Simulation summary

[r²SCAN+rVV10] Hg1 Te2 Zn1 in I-42d: shear elastic modulus = 19 GPa, Young's modulus (Y) = 49 GPa
[r2SCAN] Co1 Ni2 in Immm: shear elastic modulus = 102 GPa, Young's modulus (Y) = 266 GPa
[r²SCAN+rVV10] As8 S3 in R-3m: shear elastic modulus = 19 GPa, Young's modulus (Y) = 48 GPa
[r²SCAN+D4] AlAsO3 in R-3: shear elastic modulus = 37 GPa, Young's modulus (Y) = 90 GPa
[r2SCAN] Cu1 Ir3 in Pm-3m: shear elastic modulus = 125 GPa, Young's modulus (Y) = 331 GPa
[r2SCAN] PrScGe in I4/mmm: shear elastic modulus = 47 GPa, Young's modulus (Y) = 115 GPa
[r²SCAN+U] Ca1 Fe1 La1 O6 Ta1 in Pc: shear elastic modulus = 60 GPa, Young's modulus (Y) = 160 GPa
[r2SCAN] C1 Fe2 Si1 Th1 in Cmcm: shear elastic modulus = 90 GPa, Young's modulus (Y) = 223 GPa